Computed values

[r2SCAN] wurtzite GaN, H–S complex (H_i–S_N), in the q = 0 charge state: Bader charge on a single Ga atom at 0.4 Å from the defect centre = 1.55 e, mean Bader charge on 3 N atoms at 2.0 Å from the defect centre = -1.61 e, mean Bader charge on 3 Ga atoms at 3.1 Å from the defect centre = 1.62 e, mean Bader charge on 3 Ga atoms at 3.5 Å from the defect centre = 1.55 e, mean Bader charge on 3 N atoms at 3.7 Å from the defect centre = -1.60 e, Bader charge on a single Ga atom at 4.4 Å from the defect centre = 1.62 e
[r²SCAN on r²SCAN+rVV10 geometries] clean Ru(0001), Cl atom (bonded to Si) of intact adsorbed Si(nPr)Cl3, θ = 0.99 nm⁻² (remark: at best metastable, as a reacted form is lower; the hole is probably overscreened in this small cell; a charge-transfer final state, so the main line may lie higher): QTAIM charge of Cl in the presence of the core hole, including the hole's charge = -0.10 e, Bader electrons gained by the adsorbate upon core-hole creation (overestimates the charge transfer) = 0.64